DFT results

With r2SCAN, we obtain for intermetallic ErRhSn (P$\bar{6}$2m) a % change in a per 1% change in cell volume of 0.26 and a percent change in lattice parameter c per 1% change in volume of 0.48.

Calculations on barium tin oxide (Ba$_3$SnO$_5$) (I4/mcm) with r2SCAN yield a % change in a per 1% change in cell volume of 0.41 and a percent change in lattice parameter c per 1% change in volume of 0.18.

With r2SCAN+U, we obtain for monoclinic double perovskite CrO$_6$SbSr$_2$ (C2/m) a % change in a per 1% change in cell volume of 0.33, a relative change in lattice constant b (%) for a volume expansion of 1% of 0.35 and a percent change in lattice parameter c per 1% change in volume of 0.30.

Calculations on nickel palladium oxide (Ni$_2$PdO$_4$) (Cmmm) with r2SCAN+U yield a % change in a per 1% change in cell volume of 0.48, a relative change in lattice constant b (%) for a volume expansion of 1% of 0.32 and a percent change in lattice parameter c per 1% change in volume of 0.20.

With r2SCAN, we obtain for calcium molybdenum oxide (Ca$_3$MoO$_6$) (R$\bar{3}$) a % change in a per 1% change in cell volume of 0.30 and a percent change in lattice parameter c per 1% change in volume of 0.41.

Calculations on melilite-type Be$_2$GeO$_7$Y$_2$ with r2SCAN yield a % change in a per 1% change in cell volume of 0.32 and a percent change in lattice parameter c per 1% change in volume of 0.37.

With r2SCAN+rVV10, we obtain for cadmium indium tin arsenide (CdIn$_2$SnAs$_4$) (I$\bar{4}$2m) a % change in a per 1% change in cell volume of 0.33 and a percent change in lattice parameter c per 1% change in volume of 0.33.

With r2SCAN, we obtain for CdLiO$_4$P (Pna2$_1$) a % change in a per 1% change in cell volume of 0.35, a relative change in lattice constant b (%) for a volume expansion of 1% of 0.45 and a percent change in lattice parameter c per 1% change in volume of 0.20.

With r2SCAN, we obtain for Ca$_4$MgN$_6$Si$_2$ (Fddd) a % change in a per 1% change in cell volume of 0.28, a relative change in lattice constant b (%) for a volume expansion of 1% of 0.37 and a percent change in lattice parameter c per 1% change in volume of 0.34.

With r2SCAN+U, we obtain for BaMoO3 (P4/mmm) a % change in a per 1% change in cell volume of 0.37 and a percent change in lattice parameter c per 1% change in volume of 0.26.

With r2SCAN, we obtain for CuAl2-type NiTa$_2$ (I4/mcm) a % change in a per 1% change in cell volume of 0.33 and a percent change in lattice parameter c per 1% change in volume of 0.33.

With r2SCAN, we obtain for double perovskite La$_2$MgO$_6$Rh a % change in a per 1% change in cell volume of 0.22, a relative change in lattice constant b (%) for a volume expansion of 1% of 0.48 and a percent change in lattice parameter c per 1% change in volume of 0.29.